DFT results

crystal & symmetry & functional & net magnetization [Bohr magnetons per atom] \\
\hline
zirconium zinc nitride (Zr$_3$ZnN) & #63 & r2SCAN & 0.00 \\